Bi₃₁RuO₃₂Se₁₆ [P4mm] / DFT-r2SCAN / volume per atom: 18.6 Å3/atom
Ta₂InC [P6₃/mmc] / DFT-r2SCAN / E_form: -0.46 eV per atom
NiNb₃S₆ [P6₃22] / DFT-r2SCAN / G: 64 GPa / modulus of elasticity in tension: 155 GPa
Zn₈Se₇S [F4̄3m], point defect Cu_Zn / the study of a defect (r2SCAN, against HSE06's band edges, with one trapped carrier's self-interaction removed) / formation energy of the defect with the Fermi level at mid-gap, under growth conditions that favour it: 0.12 eV / defect formation energy at mid-gap on the lowest-energy site under the most favorable growth conditions: 0.12 eV
MnH2P2O7 [C2/c] / r2SCAN+U / density: 2.96 g/cc / energy relative to competing phases: -16 meV per atom
Cr₅N₆ [P6₃/mcm], point defect Fᵢ / DFT-r2SCAN / partial atomic volume of a single added F atom: 18.6 Å^3 / net spin moment change of the simulation cell after inserting one fluorine atom: 1 μ_B
CeRuB₂ [Pnma] / DFT-r2SCAN / E_form: -0.61 eV per atom
CdZn₃Se₄ [P4̄3m], point defect V_Zn[0] / DFT-r2SCAN / vacancy-induced change in total magnetic moment: 0.87 μ_B
GaSe₂ [Fdd2] / DFT-HSE06 / calculated band gap: 0.00 eV
Na4AlSnSi2O8(PO4) [Cc], no spin / DFT-r2SCAN / E_form: -2.56 eV per atom
HgCd₂Te₂Se(1 1 0) surface [Cmc2₁] / r2SCAN+rVV10 / semilocal electron affinity χ = E_vac − E_C: 4.87 eV / E_vac − E_VBM (semilocal DFT): 5.46 eV
CuTi₇(CO₃)₁₆(1 0 1̄) surface [P1̄] / DFT-r2SCAN (remark: perhaps lowered by a distortion) / surface energy: 0.50 J/m²
ZnTi6N4 [Cmcm] / r2SCAN+rVV10 / bulk modulus: 220 GPa
CdZnTe₂ [I4̄2d] / r2SCAN+rVV10 / density: 5.77 g/cc / energy relative to competing phases: 4 meV per atom / E_coh: 2.53 eV per atom
Ba3In2Sb4 [Pnnm], interstitial H / the study of a defect (r2SCAN+rVV10, against HSE06's band edges) / formation energy of the defect with the Fermi level at mid-gap, under growth conditions that favour it: 1.19 eV
Ca₃NCl₃ [I4₁32] / the study of doping limits (r2SCAN, against HSE06's band edges) / p-type pinning energy relative to the VBM: 1.59 eV / n-type dopability limit below the conduction-band minimum (CBM): -0.29 eV